compound; symmetry; theory; remark; mixing energy relative to Lu2Ti2O7 and Lu2Zr2O7 in the Fd-3m structure [meV/atom]
Lu4 O14 Ti1 Zr3; R-3m; DFT-PBEsol; doubtful: the cell and its end members may not have kept one structure; 2.506